Computed values

formula; functional; remark; result
CoSi₂ on Si(100), with Pt segregation; r2SCAN; -; interface energy 0.79 J m-2
LaScO₃/LaSc₀.₂₅In₀.₇₅O₃ heterojunction, coherently strained to (001)-oriented NdScO₃; a dielectric-dependent hybrid + spin-orbit coupling; -; "valence band offset ΔEv (positive if lower in LaSc₀.₂₅In₀.₇₅O₃) -0.207 eV; calculated Eg(LaScO₃) 6.184 eV; calculated Eg(LaSc₀.₂₅In₀.₇₅O₃) 5.517 eV"
Cr on 4H-SiC(0001̄); r2SCAN; -; interface energy 2.38 J m-2
K2NiF4-type Sr₂TiO₄(001) covered by V(110); r2SCAN+rVV10; -; equilibrium interfacial distance d0 2.25 Å
Ti₂AlC(0001) on an YNiBi(110) substrate; r2SCAN+rVV10; -; "minimum distance across the interface d_min 2.51 Å; potential step due to the interface dipole 1.33 eV"
Ni₃Sb on BP(001); r2SCAN with HSE06 band edges; this method failed its lab check; "n-type barrier height 1.39 eV; p-type barrier height 0.56 eV"
Pd(110) on a cubic GaN(110) substrate; r2SCAN+rVV10; -; "minimum distance across the interface d_min 2.15 Å; potential step due to the interface dipole -0.06 eV"
CdSnP₂(100)/MgSiAs₂(001) interface; r2SCAN+rVV10 with HSE06 band edges; not checked against measurements; "valence band offset ΔEv (positive if lower in MgSiAs₂) 0.00 eV; conduction band offset ΔEc (positive if lower in MgSiAs₂) -0.56 eV"
TaNi₃ on GaN(0001); r2SCAN with HSE06 band edges; this method failed its lab check; "n-type barrier height 0.77 eV; p-type barrier height 2.38 eV"
ZnO(101̄0)/RbNdO₂(0001) interface; r2SCAN+rVV10 with HSE06 band edges; 4f levels left out; "valence band offset ΔEv (positive if lower in RbNdO₂) -1.74 eV; conduction band offset ΔEc (positive if lower in RbNdO₂) -4.01 eV"
TiTc(100)/As₂O₅(100); r2SCAN+rVV10 with HSE06 band edges; this method failed a lab check: a barrier's change between two metals on one substrate; "n-type barrier height 0.03 eV; p-type barrier height 3.76 eV"
LiRhO₂(0001) on a rhombohedral Al₂O₃(011̄2) substrate; r2SCAN+rVV10; -; "work of separation (WoS) 1.10 J m-2; minimum distance across the interface d_min 1.81 Å; potential step due to the interface dipole -2.48 eV"